First-principles data

NaCrF3 perovskite (P-1) | DFT (r2SCAN) | computed electronic band gap 1.7 eV
Cs2CuIrBr6 (cesium copper iridium bromide) (Fm-3m) | r2SCAN+rVV10 | atomic volume 28 Å^3/atom
FeTe2 (iron telluride) (Pa-3) | DFT (r2SCAN) | ΔHf 0.0 eV/atom [expt.: FeTe2 (ε, Pnnm): formation enthalpy -17.3 kcal/mol, or -0.25 eV/atom (298 K)]
LuY2H4 (lutetium yttrium hydride) (R-3m) | DFT (r2SCAN) | calculated density 5.85 g/cm³ | energy relative to the most stable decomposition products 27 meV per atom | cohesive energy 3.79 eV/atom | total density of states (TDOS) at EF 0.36 per eV per atom